Calculated properties

HISS predicts that the neutral point defect V_{Te} (next to 1 Mn and 2 Ti) in a sheet of Mn1 Te6 Ti2 (27-atom cell) (remark: doubtful: this k-mesh is coarse for a metal) has a work function of 5.0 eV.

WC gives Mg3 Pd2 Pt1 Y3(10-10) surface (space group P-62m, no. 189) (19.0 Å film) a work function of 2.6 eV.

DFT-LDA predicts that In2 La6 N1(111) surface (space group Fm-3m, no. 225) (11.6 Å film) has a work function of 3.2 eV.

EV93 predicts that Co1 Hf1 Ru1 Zr1(110) surface (space group F-43m, no. 216) (6.7 Å film) has a work function of 3.7 eV.